DFT results

IrPtSi2 [Pmn21], (100) surface, 5.3 Å film by LDA (remark: doubtful: it includes the strain energy of another functional's geometry) -> surface formation energy 2.29 J/m²
stishovite (SiO2) [P42/mnm], (001) surface, 6.7 Å film by revPBE (remark: doubtful: it includes the strain energy of another functional's geometry) -> surface formation energy 2.46 J/m² [experiment: SiO2 (amorphous): mean surface energy 0.259 J/m² (296 K, heat of solution)]
B1 In1 N1 P1(11-20) slab [#160], 10.2-Å-thick slab by PET-OMat-S (machine-learned potential) -> surface formation energy 0.90 J/m²
eta-AuSn4 [Ccce], (001) surface, 13.3 Å film by rev-vdW-DF2 (remark: doubtful: it includes the strain energy of another functional's geometry) -> surface formation energy 0.65 J/m²
β-Ga2O3 [C2/m], (100) surface, 11.9 Å film by PET-MAD-S 1.6 (machine-learned potential) -> surface formation energy 0.65 J/m²
ordered K0.5Li0.5AuS(0 1 0) slab [#38], 5.9-Å-thick slab by GGA-PBE (remark: doubtful: the cells may differ in a second way, such as a distortion that only some of them made, so their differences needn't come from the stated change) -> surface formation energy 0.07 J/m²
rutile TiO2 [P42/mnm], (100) surface, 11.5 Å film by r²SCAN (remark: doubtful: it includes the strain energy of another functional's geometry) -> surface formation energy 0.99 J/m² [experiment: TiO2 (rutile, P42/mnm): mean surface energy 2.2 J/m² (calorimetry)]
Cu1 Ga1 S2(11-20) slab [#156], 7.5-Å-thick slab by SevenNet-0 (machine-learned potential) -> surface formation energy 0.23 J/m²
TiNbC2 [R-3m], (11-20) surface, 4.6 Å film by r²SCAN -> surface formation energy 3.71 J/m²
lautite (CuAsS) [#62], (1 0 0) surface, 22.3-Å-thick slab by MACE-MPA-0 (machine-learned potential) -> surface formation energy 0.35 J/m²
Cl6 Sn1 Tl2(1 1 1) slab [#225], 17.8-Å-thick slab by GGA-PBE -> surface formation energy 0.03 J/m²
rock-salt YAs [Fm-3m], (001) surface, 8.7 Å film by GGA-PBEsol (remark: doubtful: it includes the strain energy of another functional's geometry) -> surface formation energy 0.80 J/m²
C1 Co2(0 0 1) slab [#58], 4.2-Å-thick slab by MACE-MPA-0 (machine-learned potential) -> surface formation energy 2.37 J/m²
BaCd2SbBi [P3m1], (11-20) surface, 7.4 Å film by revPBE (remark: doubtful: it includes the strain energy of another functional's geometry) -> surface formation energy 0.36 J/m²
Co1 O1 S1 Zn1(11-20) slab [#156], 3.4-Å-thick slab by GGA-PBEsol -> surface formation energy 0.28 J/m²
ordered PbTe0.5S0.5(11-20) slab [#166], 10.9-Å-thick slab by GGA-PBEsol -> surface formation energy 0.47 J/m²
NiFe [P-6m2], (11-20) surface, 8.6 Å film by r2SCAN+rVV10 (remark: doubtful: it includes the strain energy of another functional's geometry) -> surface formation energy 2.48 J/m²
C1 Hf1 N1 Nb1(11-20) slab [#160], 4.8-Å-thick slab by GGA-PBE (remark: doubtful: it includes the strain energy of another functional's geometry) -> surface formation energy 3.00 J/m²
CsCl-type PdAl(1 1 0) slab, 4.4-Å-thick slab by PET-OMat-S (machine-learned potential) -> surface formation energy 1.14 J/m²
Ru(1 1 1) slab [#225], 4.3-Å-thick slab by EAM (force field) -> surface formation energy 2.66 J/m²
ordered AlP0.5As0.5(11-20) slab [#160], 17.8-Å-thick slab by LDA (remark: doubtful: it includes the strain energy of another functional's geometry) -> surface formation energy 1.02 J/m²
Ga1 In1 O4 Zn1(11-20) slab [#160], 4.9-Å-thick slab by PET-MAD-S 1.6 (machine-learned potential) -> surface formation energy 1.37 J/m²
hcp Cu [P63/mmc], (0001) surface, 10.3 Å film by GGA-PBE (remark: doubtful: it includes the strain energy of another functional's geometry) -> surface formation energy 1.32 J/m² [experiment: Cu (Fm-3m): mean surface energy 1.65 J/m² (solid-vapor)]
orthorhombic WP2(0 1 0) slab, 16.8-Å-thick slab by GGA-PBE -> surface formation energy 1.41 J/m²